MACE-MPA-0 (machine-learned potential) predicts that wurtz-stannite CdLi2GeO4 has an E_form of -1.9 eV atom⁻¹. DFT-PBEsol predicts that HfWO4 (Pmmm) has an E_form of -2.6 eV atom⁻¹. PET-OMat-S (machine-learned potential) gives GeSn4SiN8 (Pm) an E_form of 0.0 eV atom⁻¹. DFT (LDA) gives CuCo (C2/m) (remark: doubtful: it includes the strain energy of another functional's geometry) an E_form of 0.1 eV atom⁻¹. MACE-MPA-0 (machine-learned potential) gives a sheet of 1T-TaS2 (P-3m1) (1 layer) (remark: doubtful: it includes the strain energy of another functional's geometry) an E_form of -1.0 eV atom⁻¹. DFT-PBE predicts that Al2InN2As (P3m1) (remark: doubtful: it includes the strain energy of another functional's geometry) has an E_form of -0.3 eV atom⁻¹. DFT (LDA) gives Ga2AsI (Cm) (remark: doubtful: it includes the strain energy of another functional's geometry) an E_form of -0.3 eV atom⁻¹. BLYP gives TiZrFe2Bi2Pb2O12 (C2) (remark: not the ground state; doubtful: it includes the strain energy of another functional's geometry) an E_form of -1.8 eV atom⁻¹. rev-vdW-DF2 predicts that a sheet of HfSn2S5Se (Cm) (1 layer) has an E_form of -0.8 eV atom⁻¹. DFT (LDA) gives AlIn2Sc3N6 (P2/m) (remark: doubtful: it includes the strain energy of another functional's geometry) an E_form of -1.4 eV atom⁻¹. DFT-PBE gives Pd4La2As3P (Amm2) (remark: doubtful: it includes the strain energy of another functional's geometry) an E_form of -0.9 eV atom⁻¹. revPBE+D3(BJ) predicts that chloromagnesite (MgCl2) (remark: doubtful: it includes the strain energy of another functional's geometry) has an E_form of -2.0 eV atom⁻¹. When it is measured, the formation enthalpy is -641.3 kJ/mol (chlormagnesite, 298.15 K). DFT-PBEsol predicts that Pb2Li6NaKO8 (P1) has an E_form of -1.6 eV atom⁻¹. DFT-PBE gives MoWTe4 (C2/m) (remark: doubtful: it includes the strain energy of another functional's geometry) an E_form of -0.2 eV atom⁻¹. DFT-PBEsol gives Ti3AlCrN5 (Cm) an E_form of -1.5 eV atom⁻¹. MACE-MPA-0 (machine-learned potential) gives B3As2Sb (Imm2) an E_form of 0.2 eV atom⁻¹. DFT-PBEsol predicts that MgGaN (P4/nmm) has an E_form of -0.6 eV atom⁻¹. DFT (r2SCAN) gives Ge4SOSeTe (Pm) (remark: doubtful: it includes the strain energy of another functional's geometry) an E_form of -0.3 eV atom⁻¹. PBE+D3(BJ) predicts that a sheet of In2SeS (R3m) (1 layer) has an E_form of -0.5 eV atom⁻¹. DFT (r2SCAN) predicts that Cd3MgO4 (Pm-3m) has an E_form of -1.6 eV atom⁻¹. r2SCAN+rVV10 gives Ta2W2SSe7 (Pm) (remark: doubtful: it includes the strain energy of another functional's geometry) an E_form of -0.8 eV atom⁻¹. DFT-PBEsol gives Na2Mn2AsSb (P4mm) (remark: not the ground state) an E_form of -0.2 eV atom⁻¹. DFT-PBEsol predicts that Zr2Hf3C5 (Immm) has an E_form of -1.0 eV atom⁻¹. DFT-PBE predicts that HfLi2F6 (P-31m) has an E_form of -3.5 eV atom⁻¹.